{"compound": "rutile SnO2", "space_group": "P42/mnm", "system": "Cr on Sn's site, charge +1, spin 1/2, about D2h symmetry, nucleus: Cr with 6 O at 1.89 to 1.90 Å, part of the defect and with the most spin", "method": "HSE06", "remark": "transition-metal guests' couplings missed their lab check; the ground state is unsure; the orbital term is left out, and may be large", "A_iso(⁵³Cr) [MHz]": 30.7, "anisotropic hyperfine constant b of ⁵³Cr (A∥ = a + 2b) [MHz]": 25.0}
{"compound": "monoclinic ZrO2", "space_group": "P21/c", "system": "Cr on Zr's site, charge -1, spin 3/2, about C1 symmetry, nucleus: Cr with 6 O at 1.93 to 2.23 Å, part of the defect and with the most spin", "method": "HSE06", "remark": "transition-metal guests' couplings missed their lab check; the orbital term is left out, and may be large", "A_iso(⁵³Cr) [MHz]": 31.6, "anisotropic hyperfine constant b of ⁵³Cr (A∥ = a + 2b) [MHz]": -1.22}